DFT (PBE) predicts that face-centered cubic Zn(001) surface (slab thickness = 5.8 Å) (remark: doubtful: it includes the strain energy of another functional's geometry) has a surface energy γ of 0.78 J m⁻². When Zn (hcp, P63/mmc) is measured, the mean surface energy is 0.8 J/m².
optB88-vdW gives Nb3Te4(0001) surface (P63/m) (slab thickness = 9.1 Å) (remark: doubtful: it includes the strain energy of another functional's geometry) a surface energy γ of 0.95 J m⁻².
DFT (PBE) predicts that a two-dimensional crystal of TiSnSe4 has a unit-cell edge length a of 3.635 Å, a b-axis lattice constant of 6.640 Å, a mean distance to the closest neighbouring atom of 2.614 Å, a thickness d from the bottommost to the topmost atom of 3.159 Å and a mean Sn–neighbor distance (6 nearest neighbors) of 2.736 Å.
RPBE gives a (100) film of Ga2O3 (about 12 Å thick, with Al for the outermost Ga) a valence band maximum below the vacuum level of 6.65 eV.
revPBE predicts that a two-dimensional crystal of BiSbSTe2 has an electron affinity χ of 3.45 eV.
DFT (PBEsol) predicts that Cu2TiHfGe2(100) surface (I4mm) (slab thickness = 3.7 Å) has an average DOS within approximately ±0.2 eV of the Fermi level of 0.918 states/eV per atom.
HSE06@PBE predicts that a (110) film of InSb (about 9 Å thick, with As for the outermost Sb) has a calculated band gap Eg of 1.08 eV.
DFT-LDA gives substitutional Zn on the Ge site in SnGe (Fmmm) (4.17% Zn doping, +3% biaxial strain in the (001) plane) an average DOS within approximately ±0.4 eV of the Fermi level of 0.499 states/eV per atom.